Compound, Space group, Functional, Remark, Mean electron mass [electron masses]
RbCrS2, R3m, LDA, -, 0.78
Cs2BaCd2O4, C2/m, GGA-PBEsol, -, 0.38
Cd2BeS2Te, I-4m2, AK13, -, 0.29
Na2Li2ZrO4, C2/m, r2SCAN+D3(BJ)-ATM, -, 0.65
InGa2Al2Sb5, I-4m2, r²SCAN, -, 0.06
RbSnH2, C2, GGA-PBEsol, -, 0.43
Sn2H3Br, Cmcm, rVV10, -, 0.29
Cs4AuCl3, Pm-3m, r2SCAN+SOC, -, 0.64
Sr2CdO3, I4/mmm, GGA-PBEsol, -, 0.31
Rb2InScS4, P2/m, GGA-PBEsol, -, 0.41
BaAg2SiTeS2Se, Cm, GGA-PBEsol, -, 0.17
Ba3Mg3Sb2AsH3, R3, LDA+SOC, -, 0.32
La2Se3S, Imm2, r²SCAN, doubtful, 0.70
Zn5Se3Te2, R3m, HSE, -, 0.13
CsLiTe, P4/nmm, optB88-vdW, doubtful, 0.72
MgZn5Te6, Pmm2, r²SCAN, -, 0.13
La2Hf2O5Se2, I4/mmm, r²SCAN, -, 0.61
CaAg2S2, I4/mmm, WC, -, 0.14
RbTl2NbSe4, I-42m, r²SCAN, doubtful, 1.08
NaLi2BiBr6, R-3, MS1, -, 1.06
BaPdO3, P6_3mc, r²SCAN, -, 1.47
CsKRb2Mg4P4, I4mm, r²SCAN, -, 0.22
Rb2BaSnI6, R3, r2SCAN+SOC, -, 0.77
MgZn7S4Se4, P3m1, r²SCAN, -, 0.17
LaRhPoO6, P312, MGGAC, -, 1.27
MgHg2ZnS4, R3m, r²SCAN, -, 0.12
K2HgSiSSe3, Cm, r²SCAN, -, 0.21
KAcPb2Se4, I4/mmm, r²SCAN, -, 0.18
BeOsSi, I4mm, GGA-PBEsol, -, 0.52
GaSbO4, F-43m, GGA-PBEsol, -, 0.29
MgZn2In2Se6, P1, GGA-PBEsol, -, 0.11
KAsF4, C2, r²SCAN, -, 1.69